Simulation summary

| Compound | System | Theory | Isotropic component of the boron-11 hyperfine interaction [MHz] | ¹¹B anisotropic hyperfine constant b (A∥ = a + 2b) [MHz] | Boron-11 quadrupole coupling constant (QCC) [MHz] | Atomic spin population (Voronoi partitioning) [electrons] |
|---|---|---|---|---|---|---|
| c-BN | carbon-on-nitrogen substitution (C_N), charge 0, spin 1/2, about C3v symmetry, nucleus: B with 4 N at 1.56 to 1.57 Å, 2.91 Å from the atom with the most spin, mean of 3 alike | PBEsol on HSE06 geometries | -2.63 | 0.42 | 0.10 | -0.001 |